Within PET-OMAD-S (machine-learned potential), Li4PdCdPb2 (R3m) is found to have a shear modulus (Hill average) of 15.55 GPa, a Young's modulus (Hill average) of 41.95 GPa, an elastic constant C11 of 84.10 GPa, an elastic constant C12 of 33.88 GPa, an elastic constant C13 of 21.44 GPa and an elastic constant C33 of 94.25 GPa. Cu2ScGaO4 (P-3m1) was studied in HSE, where its calculated band gap equals 1.66 eV.